Computed values

formula, space group, theory, result
CrCoAl5, P4/mmm, r2SCAN meta-GGA, lightness in the CIE L*a*b* color space 74; CIE 1976 a* coordinate 3; CIE b* -2; CIELAB chroma C* 3
Zr2Pt2Ga, No. 15, r2SCAN meta-GGA, zirconium 4d occupation number per atom 2.9; occupied Zr 4d band centre relative to E_F -2.48 eV; platinum 5d occupation number per atom 8.9; occupied Pt 5d band centre relative to E_F -4.06 eV; gallium 4s occupation number per atom 1.2; occupied Ga 4s band centre relative to E_F -7.14 eV
Ni5Au, No. 65, r2SCAN meta-GGA, shortest Ni–Ni bond length 2.43 Å; minimum nickel–gold bond distance d_min 2.55 Å
Y2Zr4Ga3C3, C2/c, r2SCAN meta-GGA, average volume per atom 17.8 Å3/atom